Simulation summary

DFT-LDA run on Zr5TiN6 (space group C2/m) finished: N(E) within ~0.4 eV of E_F = 0.343 states/eV per atom
optB88-vdW run on Co4Pt2TiNiAl8 (space group Imm2) finished: N(E) within ~0.4 eV of E_F = 0.542 states/eV per atom
GGA-PBE run on PbSi5Ge6 (space group Pmm2) (remark: doubtful) finished: N(E) within ~0.4 eV of E_F = 0.067 states/eV per atom
GGA-PBE run on WHfO4 (space group Pmn21) (remark: doubtful: the average over energy may be far from the value at the Fermi level itself, and can even change the other way) finished: N(E) within ~0.4 eV of E_F = 0.355 states/eV per atom
vdW-DF-cx run on Ni2PtGeSi2 (space group Pm), on the lattice of CoNi2GeSi2 finished: N(E) within ~0.4 eV of E_F = 0.264 states/eV per atom
r²SCAN run on NbTaC (space group P3m1), P3m1 order with 17% unlike pairs finished: N(E) within ~0.4 eV of E_F = 0.305 states/eV per atom, energy relative to the P3m1 ordering with 33% unlike pairs = 1.154 meV/atom
GGA-PBEsol run on ordered Ge0.5Si4.5C (space group Pm) finished: N(E) within ~0.4 eV of E_F = 0.102 states/eV per atom
r²SCAN run on Sn8Pd3Au5 (space group P-3m1) finished: N(E) within ~0.4 eV of E_F = 0.356 states/eV per atom
GGA-PBEsol run on Ni2FeTe4 (space group Fd-3m) finished: N(E) within ~0.4 eV of E_F = 0.609 states/eV per atom
r²SCAN run on NbTi5C3N3 (space group Cm) finished: N(E) within ~0.4 eV of E_F = 0.318 states/eV per atom
GGA-PBE run on GaAl2In3Sb3As3 (space group Cm) finished: N(E) within ~0.4 eV of E_F = 0.086 states/eV per atom
GGA-PBEsol run on Mo2Zr3Si3 (space group P63/mcm) finished: N(E) within ~0.4 eV of E_F = 0.568 states/eV per atom
PBE+D3(BJ) run on Hf2SSeTe2 (space group Cm), -1% biaxial strain in the (100) plane finished: N(E) within ~0.4 eV of E_F = 0.220 states/eV per atom, strain energy E_s = 1.825 meV/atom, average in-plane normal stress (+ tensile, − compressive) = -1.076 GPa
GGA-PBE run on RuCo2NiSi8 (space group R3m) finished: N(E) within ~0.4 eV of E_F = 0.324 states/eV per atom
GGA-PBEsol run on MnMg4Ca (space group P-6m2) finished: N(E) within ~0.4 eV of E_F = 0.761 states/eV per atom, spin polarization near E_F = -28.88 %, highest spin magnetic moment among all atomic sites = 3.961 Bohr magnetons
RPBE run on gamma-Ta5Si3 finished: N(E) within ~0.4 eV of E_F = 0.620 states/eV per atom
r2SCAN+rVV10 run on Pb2Li7 (space group Cmmm), +1.5% uniaxial strain along [100] finished: N(E) within ~0.4 eV of E_F = 0.184 states/eV per atom
rev-vdW-DF2 run on W2Ti2SeTe7 (space group P3m1) finished: N(E) within ~0.4 eV of E_F = 0.434 states/eV per atom
r²SCAN run on CdAuSb (space group P4/nmm) finished: N(E) within ~0.4 eV of E_F = 0.289 states/eV per atom
GGA-PBE run on Al3Ta2Hf3 (space group P63/mcm) finished: N(E) within ~0.4 eV of E_F = 0.649 states/eV per atom
PBE+rVV10L run on Cr2WB3 (space group Cmcm) finished: N(E) within ~0.4 eV of E_F = 0.639 states/eV per atom
GGA-PBE run on Al6CuAuHf4 (space group C2/m) finished: N(E) within ~0.4 eV of E_F = 0.642 states/eV per atom
r²SCAN run on Cr2NbTa3N6 (space group Pm), spins ferromagnetic finished: N(E) within ~0.4 eV of E_F = 0.370 states/eV per atom, spin polarization near E_F = 59.86 %, highest spin magnetic moment among all atomic sites = 1.957 Bohr magnetons
GGA-PBE run on FeB-type HfSi (space group Pnma) finished: N(E) within ~0.4 eV of E_F = 0.285 states/eV per atom